Computed values

## MnP, (001) slab, thickness t ≈ 9 Å
DFT (PBEsol) results
density of states within about 0.2 eV of the Fermi energy: 0.642 states/eV per atom
spin polarisation in the vicinity of the Fermi level: -37.92 %
max. atomic spin moment ms: 2.243 μB

## NbTi3Si4 (Pmmm), neutral Nb vacancy, 32-atom cell
DFT (PBE) results
avg. 1NN radial relaxation around the defect (+ outward, − inward): -0.066 Å
maximum host-atom displacement: 0.099 Å

## c-BN (110), 11.5 Å thick
RPBE results
ionization energy: 6.5 eV

## ordered Zr0.5Ti0.5O2 (C2/m), niobium incorporated on the titanium sublattice, sublattice concentration 1/6
DFT (PBEsol) results
total spin moment per cell: 0.999 μB
max. atomic spin moment ms: 0.135 μB